Simulation summary

[Au(C2H3O2)(OH)(H2O)2]⁺ in aqueous solution, square planar, singlet, ligand bound by 1 carboxyl O; ligand, in any protonation state: acetate by B3LYP-D4/C-PCM with no outer waters → distance from the Au center to the coordinated carboxyl oxygen 1.988 angstrom, gold–hydroxide bond length 1.950 angstrom, shortest Au–O(water) distance 2.058 angstrom, Au–H2O bond length (max) 2.064 angstrom